Simulation summary

At the r2SCAN meta-GGA level, Ca-doped tetragonal (P42/nmc) ZrO2 with Ca on 6.25% of cation sites and compensating vacancies on 3.12% of O sites (clamped to the polar phase's (001) plane at -2% biaxial strain, in its own lowest orientation, one quasi-random Zr30Ca2O62 cell) (remark: the same calculation in r2SCAN+rVV10 missed its lab check; the monoclinic phase is strongly distorted) shows an excess energy over the monoclinic thin film of -15.9 meV per formula unit. According to DFT (PBEsol), Ga-doped tetragonal (P42/nmc) ZrO2 with Ga on 12.5% of cation sites and compensating vacancies on 3.12% of O sites (clamped to the polar phase's (001) plane at -2% biaxial strain, in its own lowest orientation, one quasi-random Zr28Ga4O62 cell) (remark: the same calculation in r2SCAN+rVV10 missed its lab check; the tetragonal cell is distorted, and is tetragonal only on average) has an excess energy over the monoclinic thin film of 0.9 meV per formula unit. At the DFT (PBEsol) level, polar orthorhombic ZrO2 (space group 29) with cation-site La at 6.25% and compensating O vacancies on 1.56% of the O sublattice (clamped to the polar phase's (111) plane at +3% biaxial strain, in its own lowest orientation, one quasi-random Zr30La2O63 cell) (remark: not checked against measurements) shows an excess energy over the monoclinic thin film of 47.1 meV per formula unit. At the HSE06 on r2SCAN+rVV10 geometries level, Mg-doped tetragonal (P42/nmc) ZrO2 with Mg on 6.25% of cation sites and compensating vacancies on 3.12% of O sites (clamped to the polar phase's (001) plane at -2% biaxial strain, in its own lowest orientation, one quasi-random Zr30Mg2O62 cell) (remark: the same calculation in r2SCAN+rVV10 missed its lab check) shows an excess energy over the monoclinic thin film of 30.8 meV per formula unit.